Within HSE06, the Te_As defect in SnRb2As2 in Ibam (1 in 12) is found to have a calculated widest gap near the Fermi level of 0.828 eV, a calculated gap between filled and empty levels of 0.447 eV, a net spin moment of the cell of 1 μB and a largest spin moment on one atom of 0.144 μB.
The Pb_Al defect in delafossite cuprous aluminate in R-3m (1 in 13) was studied in DD-RSH-CAM (remark: doubtful), where its calculated widest gap near the Fermi level equals 1.892 eV.